First-principles data

Compound & Space group & Case & Functional & E$_{f}$ [eV/atom] \\
\hline
Ba$_{2}$PtSiO$_{6}$ & R$\bar{3}$m, #166 & - & r2SCAN meta-GGA & -2.32 \\
lanthanum copper zirconium nitride LaCuZrN$_{2}$ & P2$_{1}$/m, #11 & no spin & r2SCAN meta-GGA & -1.37 \\
vanadium palladium antimonide V$_{3}$PdSb$_{3}$ & P3, #143 & - & r2SCAN+rVV10 & -0.24 \\
Rh$_{2}$Pd$_{3}$Bi$_{4}$ intermetallic & I4/mmm, #139 & - & r2SCAN+rVV10 & -0.13 \\
magnesium cobalt phosphide MgCo$_{6}$P$_{4}$ & P$\bar{6}$m2, #187 & - & r2SCAN meta-GGA & -0.54 \\
Fe$_{4}$SiAs$_{3}$ & P6$_{3}$/mmc, #194 & - & r2SCAN meta-GGA & -0.05 \\
V$_{9}$InSn$_{2}$ intermetallic & P$\bar{3}$c1, #165 & - & r2SCAN meta-GGA & -0.09 \\
CsK$_{6}$NaGe$_{6}$Si$_{2}$ & Pa$\bar{3}$, #205 & - & HSEsol & -0.18 \\
Ba$_{2}$Mn$_{2}$P$_{3}$H & Cmcm, #63 & - & r2SCAN meta-GGA & -0.89 \\
chromium hafnium oxide CrHfO$_{5}$ & Pnma, #62 & - & r2SCAN+rVV10 & -2.56 \\
yttrium chromium sulfide Y$_{2}$Cr$_{2}$S$_{5}$ & Pbca, #61 & - & r2SCAN+rVV10 & -1.72 \\
cesium strontium yttrium arsenide CsSr$_{4}$YAs$_{4}$ & Cc, #9 & - & r2SCAN meta-GGA & -1.30 \\
nickel manganese oxide Ni$_{7}$Mn$_{23}$O$_{40}$ & P$\bar{1}$, #2 & - & r2SCAN+U & -1.87 \\
Ba$_{2}$Cl$_{3}$F$_{13}$ & P1, #1 & - & r2SCAN meta-GGA & -1.82 \\
aluminum niobium oxide AlNb$_{4}$O$_{10}$ & P4$_{2}$/mnm, #136 & - & r2SCAN meta-GGA & -2.88 \\
barium silver tungsten telluride Ba$_{2}$Ag$_{2}$WTe$_{5}$ & P1, #1 & - & r2SCAN meta-GGA & -0.89 \\
titanium cobalt nickel carbide Ti$_{11}$Co$_{2}$NiC$_{11}$ & P4/mmm, #123 & - & r2SCAN meta-GGA & -0.82 \\
YAu4P2F & Cmmm & - & r2SCAN+rVV10 & -0.91 \\
ThZr5Ni2 & P21/m & - & r2SCAN meta-GGA & -0.20 \\
Sr$_{3}$O$_{2}$(SO$_{4}$) & Cmc2$_{1}$, #36 & - & r2SCAN meta-GGA & -2.54 \\
manganese iridium oxide Mn$_{2}$IrO$_{6}$ & P$\bar{4}$2$_{1}$m, #113 & - & r2SCAN+U & -1.56 \\
copper aluminum oxide CuAl$_{3}$O$_{6}$ & R$\bar{3}$, #148 & - & r2SCAN meta-GGA & -2.61 \\
platinum tin oxide PtSnO & P4$_{2}$/mmc, #131 & - & r2SCAN+rVV10 & -0.87 \\
silver indium aluminum oxide Ag$_{2}$InAlO$_{4}$ & P312, #149 & - & r2SCAN meta-GGA & -1.67 \\